Calculated properties

Compound  Symmetry  System  Theory  Remark  Result
amorphous In-Ga-Zn oxide (In:Ga:Zn = 10:1:1)  -  Ga atom (bonded to 4 O; 3.40 Å from the defect) at an O vacancy with one H 2.5 Å away (charge -1; as H on metal; the missing O was bonded to 3 In and 1 Ga; the metals nearest to the vacant site are Ga at 1.6 Å, In at 2.1 Å, In at 2.2 Å, In at 2.4 Å and In at 3.6 Å)  LAK on r2SCAN geometries  such values missed their lab check; a learned potential made the glass; the structure isn't a minimum in HSE06; metals trap two of the electrons, and in HSE06 such forms are almost never as stable as charge +1  quadrupole coupling C_Q of ⁷¹Ga 13.0 MHz
diffusion of the pair of substitutional Zn and a vacancy on Ru sites along the Σ3 (112)[1-10] symmetric tilt grain boundary in CsCl-type RuAl  -  -  r2SCAN  not checked against measurements  segregation energy from the same defect in bulk RuAl (negative if bound) -0.66 eV
HfO2/SiO2 on Si(001)  -  Si atom (bonded to 1 O at 1.62 Å and 3 Si at 2.33 to 2.35 Å; bonded to the added O; 2.8 Å into the Si from the Si/SiO2 interface at the channel's upper face) at interstitial O (charge 0; 3.5 Å into the Si from the Si/SiO2 interface at the channel's upper face) in a stack  r2SCAN ΔSCF on HSE06 geometries  atoms' shifts narrowly missed their lab check; one small model of the interface; the frozen core made Si's shifts 12% too large in test molecules  core-level Si 2p binding-energy shift (relative to the same atom without the defect) 0.61 eV
hexagonal NbSi2  P6_222  interstitial carbon diffusion, fast-diffusion direction, which lies in the (001) plane, CH4/H2 atmosphere at 1 bar per gas, dilute-limit model excluding compound formation  r2SCAN+rVV10 + harmonic transition-state theory on rescaled r2SCAN geometries and vibrations  not checked against measurements  log10 of the permeability in atoms/(m s) (100 °C) -36.0; log10 of the permeability in atoms/(m s) (400 °C) -7.6; log10 of the permeability in atoms/(m s) (800 °C) 5.8
Si dangling bond with one back bond each to Ge, O and Si near the SiO2/Si0.5Ge0.5(001) interface (Si0.5Ge0.5 strained to Si)  -  0.7 Å into the Si0.5Ge0.5 from interface 2, total charge 0, reaction: Si-H + H′2 → Si-H′ + HH′  RPBE  one path at one site in one model; the reactants have a lower arrangement; the products have a lower arrangement; the same calculation in HSE06 missed its lab check  reaction energy (final less initial state) 0.08 eV
N_O with added F near the a-Al2O3/a-InGaZnO4 interface  -  distance from interface 1 into the amorphous InGaZnO4: 0.2 Å  r2SCAN  one site in one model; one charge is only metastable; the glass itself may hold the carrier; includes a wider rearrangement of the stack; an unsure charge correction; its depth differs with its charge; the same calculation in HSE06 missed its lab check  transition level above valence band of amorphous InGaZnO4 (+6/+4) -0.07 eV
the transition state of the gas-phase protolysis SiH(CH3)3 + CH3C(O)OH → Si(CH3)3(OC(CH3)(O)) + H2  -  singlet path  ωB97X-D3(BJ)  -  Si-H distance (breaking bond) 1.74 Å; Si-H Mayer bond order (breaking bond) 0.44; H-O distance (breaking bond) 1.31 Å; H-O Mayer bond order (breaking bond) 0.34; Si-O distance (forming bond) 1.95 Å; Si-O Mayer bond order (forming bond) 0.65
a-SiO2/a-InGaZnO4 stack (model 2)  -  N on O's site with added H (charge +5; spin moment 1 μB; 0.9 Å into the amorphous InGaZnO4 from the interface; nearest its centre are Zn at 1.9 Å, O at 2.2 Å and Ga at 2.4 Å) in a stack  PBEsol on HSE06 geometries  atoms' shifts narrowly missed their lab check; one small model of the interface; includes a wider rearrangement of the stack; an unsure alignment; atoms move off their sites  initial-state O 1s binding-energy shift caused by the defect (one atom 3.1 Å from the defect's centre) 2.27 eV; initial-state O 1s binding-energy shift caused by the defect (one atom 3.2 Å from the defect's centre) 1.21 eV; initial-state In 3d binding-energy shift caused by the defect (one atom 3.2 Å from the defect's centre) 1.48 eV; initial-state In 3d binding-energy shift caused by the defect (one atom 4.0 Å from the defect's centre) 1.13 eV; initial-state Si 2p binding-energy shift caused by the defect (one atom 4.5 Å from the defect's centre) 1.50 eV; initial-state O 1s binding-energy shift caused by the defect (one atom 4.8 Å from the defect's centre) 1.69 eV
C segregated at the Σ5 (310)[001] symmetric tilt grain boundary in bcc Ta  -  most stable interstitial site, solute coverage of 1 atom per 1.04 nm²  r2SCAN  this method missed its lab check  segregation energy from an interstitial site in bulk Ta (negative if bound) -0.88 eV
a-InGaO (In:Ga = 1:5)  -  Ga atom (bonded to 4 O; 3.88 Å from the defect) at an O vacancy (charge 0; the missing O was bonded to 3 Ga; nearest metals Ga at 1.5 Å, Ga at 1.5 Å, Ga at 3.4 Å, Ga at 3.7 Å and Ga at 3.7 Å)  HSE06 on r2SCAN geometries  such values missed their lab check; a learned potential made the glass; includes a lasting rearrangement of the glass  quadrupole coupling C_Q of ⁷¹Ga -21.3 MHz
the gas-phase abstraction Co(Me-amd)2 + OH → Co(CH3NC(CH3)NCH2)(Me-amd) + H2O  -  Me-amd: N,N'-dimethylacetamidinate  ωB97X-D3(BJ)  -  C-H distance (reacting bond in the first reactant) 1.10 Å; C-H Mayer bond order (reacting bond in the first reactant) 0.96; Hirshfeld charge on the Co in the first reactant 0.37 e; Hirshfeld charge on the C at the reaction site in the first reactant -0.07 e
gas-phase oxidative addition CuCp + SiH4 → CuH(SiH3)Cp  -  -  transition-state theory with Eckart tunneling on CCSD(T)//ωB97X-D3(BJ)  the same calculation in ωB97M-V missed its lab check on rates; a large T1 diagnostic; part of the path wasn't followed, so the barrier may be higher; needs a change of spin, so may be far slower; may be far slower at low pressure; a path in another spin may be far faster; its basis overbinds saddles with such heavy atoms, so the barrier is probably too low  log10 of the rate constant in cm³ molecule⁻¹ s⁻¹ (100 °C, triplet path, high-pressure limit) -40.8; log10 of the rate constant in cm³ molecule⁻¹ s⁻¹ (200 °C, triplet path, high-pressure limit) -34.5; log10 of the rate constant in cm³ molecule⁻¹ s⁻¹ (300 °C, triplet path, high-pressure limit) -30.4; log10 of the rate constant in cm³ molecule⁻¹ s⁻¹ (400 °C, triplet path, high-pressure limit) -27.4
Sn(NMe2)4 adsorbed on bare hexagonal La2O3(0001)  -  adsorbed as the whole molecule, 0.83 per square nanometre  r2SCAN+rVV10  -  deformation energy of the surface 0.41 eV; deformation energy of the adsorbate 1.24 eV; interaction energy of the deformed adsorbate and surface -4.03 eV; nonlocal dispersion term of the adsorption energy -0.98 eV
the reaction Hf(MeCp)2* → Hf(cyclo[C(CH2)CHCHCHCH])(MeCp)* + H* on Si-terminated HfSi(210) (axes b < c < a)  -  -  harmonic transition-state theory on RPBE//rev-vdW-DF2  the barrier may be too low, as DFT didn't follow the whole path  log10 of the forward rate constant in s⁻¹ (200 °C) 6.6; log10 of the forward rate constant in s⁻¹ (300 °C) 7.7; log10 of the forward rate constant in s⁻¹ (400 °C) 8.5
the reaction N2H4* → NH2NH* + H* on Ru(0001) precovered with 11.8 F per nm²  -  1.02 nm² cell  optB88-vdW//rev-vdW-DF2  the same calculation in rev-vdW-DF2 missed its lab check on clean surfaces' barriers; the barrier may be too high, as the path starts above the reactants' lowest state  activation barrier from the adsorbed reactant 2.35 eV; reverse activation barrier from the separately adsorbed products 1.19 eV; energy of the transition state less that on the clean surface, both relative to the gas 0.10 eV
amorphous indium gallium zinc oxide with an atomic ratio of In:Ga:Zn = 2:1:3  -  H atom (of a hydroxyl; nearest O at 0.994 and 1.72 Å; its O has In at 2.15 Å (which has 6 O), In at 2.17 Å (5 O), In at 2.40 Å (6 O)) at interstitial H (charge +1; as a hydroxyl; nearest metals In at 2.6 Å, Ga at 2.6 Å, In at 2.7 Å, In at 3.1 Å and In at 3.2 Å)  LAK on r2SCAN geometries  such values missed their lab check, which had only other elements; a learned potential made the glass; includes a lasting rearrangement of the glass  quadrupole coupling C_Q of ²H 0.205 MHz; field-gradient asymmetry η 0.06
monoclinic ZrO2  P21/c  Al on Zr's site next to interstitial F, charge -1, spin 1/2, about C1 symmetry, nucleus: O with 1 O at 2.07 Å and 3 Zr at 2.21 to 2.26 Å, part of the defect and with the most spin  HSE06  this charge is never the stable one  isotropic ¹⁷O hyperfine coupling a -56.1 MHz; axial ¹⁷O hyperfine coupling b (A∥ = a + 2b) -99.3 MHz; quadrupole coupling eQVzz/h of ¹⁷O -9.29 MHz; field-gradient asymmetry η 0.15; net spin on the atom (in its Voronoi cell) 0.624 electrons; net s spin on the atom (in its PAW sphere) 0.011 electrons
Ta substituting for one Al atom at a depth of 2.9 Å in Al-terminated NiAl(100)  -  -  RPBE on rescaled rev-vdW-DF2 geometries  the same calculation in rev-vdW-DF2 missed its lab check on pure metals  segregation energy (from the like site 5.7 Å deep, negative if this site is favored) -0.18 eV
La-doped, O-deficient tetragonal ZrO2 (P42/nmc) with La on 6.25% of cation sites and compensating vacancies on 1.56% of O sites  -  in-plane lattice fixed to the polar phase's (111) plane at +2% biaxial strain, most stable orientation of this phase, one Zr30La2O63 special quasirandom structure  LDA  the same calculation in r2SCAN+rVV10 missed its lab check; the tetragonal cell is distorted, and is tetragonal only on average  energy relative to the polar Pca21 film -16.0 meV per formula unit
amorphous indium gallium zinc oxide with an atomic ratio of In:Ga:Zn = 1:2:1  -  O atom (of a hydroxyl; neighbours Ga at 1.89 Å (which has 5 O), Ga at 2.05 Å (5 O); H at 1.001 Å; 1.0 Å from the defect) at interstitial H (charge +1; as a hydroxyl; nearest metals Ga at 2.4 Å, Ga at 2.4 Å, Zn at 2.6 Å, Zn at 2.7 Å and In at 2.8 Å)  r2SCAN ΔSCF  a learned potential made the glass; without the cell's charged background, about 0.2 eV higher per unit of positive charge  core-level O 1s binding-energy shift (relative to its element's mean in the defect-free film) 1.23 eV
Mo(110) slab with a p(2×1) array of O adatoms in threefold-coordinated hollows (½ monolayer)  -  C atom (in C6H18HfN3; bonded to 3 H and N; one of 6 alike) of reacted Hf(NMe2)4 (split into C6H18HfN3 (on Mo and O) and C2H6N (on Mo)), θ = 0.89 nm⁻²  PBEsol ΔSCF on r2SCAN+rVV10 geometries  not checked against measurements; other products may be lower  core-level C 1s binding-energy shift (relative to C bonded to 3 H and N in gaseous Hf(NMe2)4, a mean over 8 such atoms, after adding the adsorbate-free surface's work function) -0.53 eV
amorphous Ga-Zn oxide (Ga:Zn = 2:1)  -  O atom (bonded to 1 Ga and 2 Zn; 3.86 Å from the defect) at an O vacancy holding two H (charge +2; as one H on metal and a hydroxyl; the missing O was bonded to 2 Ga and 1 Zn; nearest metals Ga at 1.8 Å, Ga at 1.9 Å, Zn at 3.2 Å, Ga at 3.4 Å and Ga at 3.5 Å)  HSE06 on r2SCAN geometries  such values missed their lab check; a learned potential made the glass  quadrupole coupling C_Q of ¹⁷O -4.40 MHz
cubic MgZn3Se4  P-43m  iron atom occupying a zinc lattice site, atomically ordered alloy  HSE06  this method missed its lab check on levels  emission width at 300 K (electron capture at charge +1) 0.31 eV
bilayer of GaSe-type GaInS2 (S-Ga-In-S from the bottom) on ZrS2 in AbC BccB stacking  -  atomic planes listed from the bottom, A/B/C for anions, layers strained to share one in-plane unit cell  rev-vdW-DF2 with spin-orbit coupling  not checked against measurements  valence band maximum relative to the vacuum above (at 0.21 of the way from Γ to K) -6.697 eV; share of the valence band maximum on layer 1 from the bottom 16 %; share of the valence band maximum on layer 2 from the bottom 84 %; conduction band minimum relative to the vacuum above (at M) -5.793 eV; share of the conduction band minimum on layer 1 from the bottom 99 %; share of the conduction band minimum on layer 2 from the bottom 1 %
a-InZnO (In:Zn = 1:3)  -  O atom (bonded to 1 In and 3 Zn; 3.01 Å from the defect) at an O vacancy holding two H (charge 0; as two H on metals; the missing O was bonded to 4 Zn; nearest metals Zn at 1.7 Å, Zn at 2.0 Å, Zn at 2.5 Å, Zn at 3.1 Å and Zn at 3.4 Å)  r2SCAN  not checked against measurements; a learned potential made the glass; includes a lasting rearrangement of the glass; with the core hole its sign may differ  initial-state O 1s binding-energy shift (relative to its element's mean in the defect-free film) 0.28 eV; initial-state O 1s binding-energy shift (relative to the same atom without the defect) -0.13 eV
the aqueous cleavage of the Ge-O bond of Ge(GeH3)2(OH)-OGeH3 (a cluster model of germanium's native oxide) by HF2⁻  -  3 further explicit waters, etchant at 1 mol/L, associative path  PBE0-D3(BJ)/SMD//B3LYP-D4  this method missed its lab check; no saddle was found, so a constrained structure stands in for it; in ωB97M-V/SMD it lies below a neighboring minimum, so is no barrier from that side  Gibbs energy of the second transition state relative to the separated reactants (Ge-O breaks, 25 °C) 40.6 kJ/mol
bare TiN(100)  -  Ti atom (bonded to 4 F, and to N of the surface) of intact adsorbed TiF4, coverage 0.86 per nm²  r2SCAN ΔSCF on r2SCAN+rVV10 geometries  not checked against measurements; less sure for a transition metal in a compound  core-level Ti 2p3/2 binding-energy shift (relative to Ti bonded to 4 F in gaseous TiF4, after adding the adsorbate-free surface's work function) -9.23 eV; initial-state part of the Ti 2p3/2 shift (relative to Ti bonded to 4 F in gaseous TiF4, after adding the adsorbate-free surface's work function) -3.42 eV; final-state (screening) part of the Ti 2p3/2 shift (relative to Ti bonded to 4 F in gaseous TiF4, after adding the adsorbate-free surface's work function) -5.81 eV
a-InZnO (In:Zn = 1:5)  -  Zn atom (bonded to 4 O; 2.44 Å from the defect) at interstitial H (charge +1; as a hydroxyl; nearest metals Zn at 2.3 Å, Zn at 2.4 Å, Zn at 2.8 Å, Zn at 2.8 Å and Zn at 2.8 Å)  HSE06 on r2SCAN geometries  such values missed their lab check; a learned potential made the glass  quadrupole coupling C_Q of ⁶⁷Zn -26.7 MHz
bare W(110)  -  C atom (in CO; bonded to O, and to 4 W of the surface) of the adsorbed product of the step W(CO)5* → W(CO)4* + CO* (earlier: W(CO)6 dissociates at its bond to CO), coverage 0.88 per nm²  r2SCAN ΔSCF on r2SCAN+rVV10 geometries  its lab check passed, but had no case like this; the product may have lower forms  core-level C 1s binding energy (from the Fermi level, calibrated to one measured line) 284.70 eV
PbZrO3  Pbam  Ge on Zr's site  DD-RSH-CAM  this charge state isn't settled  distance from the Ge atom to its nearest neighbour, O (charge +3) 1.75 Å; displacement of the Ge atom from the lattice site (charge +3) 0.58 Å; distance from the Ge atom to its nearest neighbour, O (charge 0) 1.78 Å; displacement of the Ge atom from the lattice site (charge 0) 0.22 Å; distance from the Ge atom to its nearest neighbour, O (charge -2) 1.87 Å; displacement of the Ge atom from the lattice site (charge -2) 0.44 Å
OH-terminated amorphous SiO2 (4.1 OH nm⁻²)  -  band of the Si-O stretch of O bonded to Hf and Si (the higher in wavenumber of 2 such; one mode per cell) at the reacting site before the step O-H* + (O)2Hf(C5H5)(NMe2)* → (O)3Hf(C5H5)* + HNMe2 (earlier: HfCp(NMe2)3 binds at O-H and loses NMe2 as HNMe2, then the grafted group loses NMe2 as HNMe2 to another O-H), in-plane cell area of 1.5 nm²  r2SCAN+rVV10  such values missed their lab check in r2SCAN+rVV10; one small patch, and a learned potential made the glass  harmonic wavenumber 1032 cm-1
interstitial O in amorphous In-Ga-Zn oxide (In:Ga:Zn = 4:1:1)  -  at a site where it rests at charge 0 as a peroxide ion, with O bonded to Zn at 2.01 Å, In at 2.21 Å, In at 2.65 Å, and O bonded to In at 2.20 Å, In at 2.26 Å  HSE06  a learned potential made the glass; not checked against measurements, and a related check on crystals missed; a single hole may be bound too weakly; one site in one model; includes a lasting rearrangement of the glass  transition level below conduction band (0/-1) -0.13 eV; transition level below conduction band (-1/-2) 0.95 eV; transition level above valence band (-1/-2) 1.34 eV